Relaxed structures from a DFT study of one Cs atom on free-standing monolayer 1T-TiS2 with one S vacancy in the upper face

They can include metastable forms and reference structures, such as a clean host or a free molecule. Learned potentials proposed many of the starting structures, and made any amorphous part.

A slab (CsS31Ti16, net moment 1 μB), relaxed in r2SCAN+rVV10:
48
Lattice="13.645 0 0 -6.8225 11.8169 0 0 0 17" pbc="T T F"
S 3.587 2.073 6.185
S 10.054 2.074 6.187
S 6.822 7.674 6.187
S -0.002 1.922 6.322
S 6.82 2.005 6.344
S -1.725 4.942 6.341
S 1.722 4.94 6.341
S 5.143 4.909 6.347
S 8.496 4.909 6.345
S -3.407 7.857 6.344
S 3.405 7.856 6.341
S -1.685 10.838 6.344
S 1.68 10.839 6.34
S -5.159 10.856 6.322
S 5.157 10.857 6.322
S -0.002 7.879 6.354
Ti 1.996 1.151 7.417
Ti 11.644 1.155 7.416
Ti 6.822 9.512 7.418
Ti -0.004 3.939 7.684
Ti -3.413 9.847 7.692
Ti 3.408 9.851 7.684
Ti 5.212 0.992 7.777
Ti 8.426 0.993 7.775
Ti 6.824 3.938 7.834
Ti 3.462 4.02 7.776
Ti 10.18 4.024 7.774
Ti 5.072 6.809 7.776
Ti 8.571 6.805 7.779
Ti -1.697 6.902 7.76
Ti 1.688 6.903 7.754
Ti -0.003 9.839 7.762
S 3.303 0.044 9.072
S 10.337 0.043 9.068
S 1.687 2.844 9.067
S 11.954 2.844 9.068
S 5.202 8.932 9.068
S 8.436 8.934 9.071
S 5.107 2.952 9.199
S 8.532 2.952 9.199
S -3.382 5.927 9.212
S 0 5.872 9.152
S 3.38 5.926 9.208
S 6.82 5.918 9.199
S -1.741 8.882 9.156
S 1.737 8.881 9.152
S -0.002 11.781 9.211
Cs -0.002 0.003 10.814

A slab (CsS31Ti16, net moment 1 μB), relaxed in r2SCAN+rVV10:
48
Lattice="13.645 0 0 -6.8225 11.8169 0 0 0 17" pbc="T T F"
Cs 13.639 0.003 5.72
S 3.542 2.047 8.29
S 10.098 2.047 8.288
S 6.82 7.726 8.29
S 6.819 1.991 8.392
S -1.703 4.937 8.419
S 1.701 4.934 8.421
S 5.129 4.916 8.395
S 8.508 4.916 8.392
S -3.401 7.877 8.422
S -0.002 7.879 8.417
S 3.399 7.877 8.42
S -1.699 10.823 8.422
S 1.695 10.823 8.419
S -0.002 1.924 8.49
S -5.158 10.856 8.489
S 5.156 10.857 8.49
Ti 2.005 1.157 9.627
Ti 11.635 1.16 9.626
Ti 6.823 9.502 9.627
Ti 5.216 0.984 9.846
Ti 8.424 0.984 9.843
Ti 3.457 4.027 9.846
Ti 10.184 4.03 9.842
Ti 5.064 6.81 9.846
Ti 8.58 6.806 9.847
Ti -1.702 6.897 9.82
Ti 1.695 6.899 9.813
Ti -0.002 9.845 9.82
Ti 6.823 3.939 9.869
Ti -0.004 3.956 9.855
Ti -3.396 9.837 9.858
Ti 3.392 9.841 9.854
S 3.361 0.04 11.192
S 10.278 0.039 11.189
S 1.713 2.896 11.189
S 11.928 2.896 11.19
S 5.12 2.959 11.245
S 8.52 2.959 11.244
S -0.001 5.905 11.241
S 6.82 5.903 11.245
S -1.713 8.867 11.244
S 1.709 8.866 11.241
S 5.171 8.885 11.189
S 8.469 8.886 11.191
S -3.381 5.928 11.28
S 3.38 5.927 11.277
S -0.002 11.781 11.28

A slab (CsS31Ti16, net moment 1 μB), relaxed in r2SCAN+rVV10:
48
Lattice="13.645 0 0 -6.8225 11.8169 0 0 0 17" pbc="T T F"
Cs 1.463 3.059 5.719
S 3.543 2.054 8.283
S 10.09 2.057 8.267
S 6.813 7.725 8.266
S 6.812 1.999 8.37
S -1.693 4.937 8.414
S 5.116 4.921 8.384
S 8.501 4.919 8.372
S 1.693 4.958 8.447
S -3.4 7.876 8.402
S 0 7.881 8.42
S 3.385 7.873 8.413
S -1.702 10.831 8.401
S 1.685 10.83 8.395
S 5.157 10.873 8.44
S -0.007 1.906 8.499
S -5.17 10.879 8.451
Ti 2 1.146 9.623
Ti 11.621 1.149 9.595
Ti 6.817 9.522 9.574
Ti 5.218 0.979 9.831
Ti 8.416 0.987 9.81
Ti 10.177 4.03 9.822
Ti 5.063 6.821 9.829
Ti 8.57 6.816 9.82
Ti -1.715 6.919 9.827
Ti -0.009 9.849 9.808
Ti -3.436 9.859 9.811
Ti 3.433 9.876 9.796
Ti -0.025 3.949 9.882
Ti 6.823 3.944 9.855
Ti 3.459 4.034 9.864
Ti 1.695 6.951 9.86
S 3.365 0.038 11.181
S 10.266 0.043 11.166
S 1.713 2.893 11.19
S 11.908 2.887 11.179
S 5.123 2.959 11.233
S 8.514 2.963 11.225
S -0.011 5.909 11.249
S 6.818 5.911 11.228
S -1.73 8.882 11.223
S 1.716 8.897 11.231
S 5.177 8.902 11.156
S 8.454 8.896 11.156
S -3.396 5.932 11.262
S 3.386 5.941 11.281
S -0.001 11.788 11.263

A slab (CsS31Ti16, net moment 1 μB), relaxed in r2SCAN+rVV10:
48
Lattice="13.645 0 0 -6.8225 11.8169 0 0 0 17" pbc="T T F"
S 9.952 1.964 5.506
S -1.812 5.012 5.56
S 6.816 7.702 5.586
S 3.4 7.844 5.622
S 5.152 10.827 5.642
S 1.736 4.878 5.691
S 5.147 4.888 5.7
S 8.427 4.888 5.687
S -0.09 7.929 5.688
S 1.563 10.805 5.688
S 6.592 1.973 5.834
S -3.507 7.919 5.757
S -1.905 10.917 5.871
S -5.208 10.91 5.999
Ti 11.406 0.888 6.806
S 2.732 1.965 6.924
Ti -0.155 4.317 6.879
Ti 6.809 9.522 6.88
Ti 10.08 3.943 7.033
Ti 3.319 9.735 7.028
Ti 8.276 0.943 7.102
Ti 3.561 4.14 7.116
Ti 5.115 6.864 7.138
Ti -1.84 7.035 7.122
Ti 1.714 6.952 7.062
Ti -0.074 9.803 7.116
Ti 6.814 3.929 7.245
Ti 8.516 6.754 7.178
Ti -3.631 9.858 7.242
Ti 5.06 0.892 7.344
S -1.297 2.622 7.993
S 8.57 2.903 8.542
S 10.251 5.815 8.522
S -0.056 5.879 8.463
S 1.653 8.88 8.506
S 5.103 8.931 8.465
S 3.36 11.804 8.45
S 3.331 5.945 8.565
S 6.781 5.918 8.611
S -1.722 8.787 8.592
S 8.361 8.818 8.584
S -0.008 11.762 8.644
S 5.094 3.036 8.806
S -3.221 11.517 9.081
Ti 3.104 1.899 9.309
S 1.076 2.773 10
Cs 6.782 11.386 10.557
S 2.42 2.236 11.494
